First-principles data

When InGaS2 in P-6m2 is calculated with rSCAN (remark: doubtful: it includes the strain energy of another functional's geometry), the formation energy per atom is -0.7 eV atom⁻¹.